- rhombohedral Sr2InGa3O8 (R-3m): HSE06 B_0 147 GPa
- monoclinic NbMo2SSe5 (Cm), two-dimensional crystal, 2 layers: r2SCAN+D3(BJ) density of electronic states g(E) within roughly 0.2 eV on either side of the Fermi level 0.369 states/eV per atom